* amorphous ternary oxide containing indium and gallium in a mole ratio of 1 to 1, O atom (bonded to 2 In and 1 Ga; 3.10 Å from the defect) at interstitial H (charge -1; as H on metal; nearest metals In at 1.8 Å, Ga at 2.3 Å, Ga at 2.9 Å, In at 3.0 Å and Ga at 3.2 Å): LAK on r2SCAN geometries (remark: such values missed their lab check; a learned potential made the glass; usually not the lowest form at this charge) quadrupole coupling C_Q of ¹⁷O 4.42 MHz
* bare Ru(0001) surface, reaction MoO2Cl2 → MoO2Cl* + Cl* at a full inhibitor layer of acetic acid (bound by AcOH → C2H3O2* + ½ H2; 7.6 per nm²), lateral cell area: 1.57 nm²: optB88-vdW//r2SCAN+rVV10 (remark: not checked against measurements; the inhibitors move aside, over an unknown barrier) transition-state energy (relative to the separated reactants) 0.82 eV, reaction energy (from the separated reactants to the adsorbed products) 0.19 eV
* Pb-doped monoclinic Hf0.5Zr0.5O2 (P21/c) with Pb on 6.25% of cation sites and charge-compensating vacancies on 3.12% of O sites, relaxed lattice parameters and positions (zero stress), one Hf15Zr15Pb2O62 SQS, no configurational averaging: r2SCAN+rVV10 (remark: not checked against measurements) Hill bulk modulus 153 GPa, Hill shear modulus 90 GPa
* Si-N bond breaking in silicon nitride (modeled by the cluster Si(NHSiH3)2(OH)-NHSiH3) by an aqueous HF/HOAc etchant, 1 M pre-complexed etchant, +3 explicit H2O, associative route: LC-ωPBE-D3(BJ)/SMD//B3LYP-D4 (remark: this method missed its lab check; ωB97M-V's Si-N barriers are far below those from measured etch rates) Gibbs energy barrier at 25 °C (largest rise from the reactants or any minimum reached first) 36.9 kJ/mol, log10 of the Eyring rate per bond in s⁻¹ (25 °C, 1 mol/L of preassociated etchant) 6.3